Task: estimate the r²SCAN+rVV10 result for Ag2Te3 in R-3m.
Answer: C_abs/V of a small sphere in water (400–700 nm) 23 μm²/μm³ and C_abs/V of a small sphere in water (700–1350 nm) 2.7 μm²/μm³

Q: What does r2SCAN meta-GGA give for Ag5Zn2Ga4 in #12?
A: The C_abs/V of a small sphere in water (400–700 nm) is 9.1 μm²/μm³ and the C_abs/V of a small sphere in water (700–1350 nm) is 2.9 μm²/μm³.

Q: What does r2SCAN meta-GGA give for Sc2MgAg in P4/mmm?
A: The C_abs/V of a small sphere in water (400–700 nm) is 26 μm²/μm³ and the C_abs/V of a small sphere in water (700–1350 nm) is 7.8 μm²/μm³.

Task: estimate the r²SCAN+rVV10 result for KNiAs in #12.
Answer: C_abs/V of a small sphere in water (400–700 nm) 24 μm²/μm³ and C_abs/V of a small sphere in water (700–1350 nm) 6.2 μm²/μm³